First-principles data

Formula  Symmetry  System  Theory  Remark  Result
Al3Zr  #139  unsupported (001) film with a thickness of 2.8 nm, made, D0_23, 19-layer slab, both surfaces Al-terminated, cut 2.14 Å above the underlying Al/Zr layer, T = 300 K, transport along [010]  DFT (r2SCAN)  not checked against measurements  ballistic conductance per unit width G/W 16.6 G₀/nm; Sharvin conductance per unit area 0.459 ×10¹⁵ S/m²; ballistic G/A as a fraction of the bulk value 1.06; bulk-normalized conductivity (CRTA, same τ as bulk) 0.959
TiSi2  #70  unsupported (001) film with a thickness of 2.98 nm, made, axes chosen so that a < b < c, 14-atomic-layer slab, ordered fluorine overlayer on the upper surface, coverage 5.1 atoms nm⁻², 300 K, current in the [1-10] direction  PBEsol on rescaled r2SCAN geometries  not checked against measurements  ballistic electrical conductance per unit width with a rigid -0.2 eV shift of the Fermi level 20.2 G₀/nm; ballistic electrical conductance per unit width with a rigid -0.1 eV shift of the Fermi level 19.5 G₀/nm; ballistic electrical conductance per unit width with a rigid +0.1 eV shift of the Fermi level 16.3 G₀/nm; ballistic electrical conductance per unit width with a rigid +0.2 eV shift of the Fermi level 16.5 G₀/nm
TaP  #109  unsupported (001) film with a thickness of 1.14 nm, made, 8 atomic planes, different top and bottom terminations (top: Ta), ordered array of 9 O adatoms per nm² on the upper surface, at 300 K, current flow in the better-conducting in-plane ⟨100⟩ direction  DFT (r2SCAN)  not checked against measurements  ballistic electrical conductance per unit width with a rigid -0.2 eV shift of the Fermi level 5.38 G₀/nm; ballistic electrical conductance per unit width with a rigid -0.1 eV shift of the Fermi level 4.92 G₀/nm; ballistic electrical conductance per unit width with a rigid +0.1 eV shift of the Fermi level 3.73 G₀/nm; ballistic electrical conductance per unit width with a rigid +0.2 eV shift of the Fermi level 3.56 G₀/nm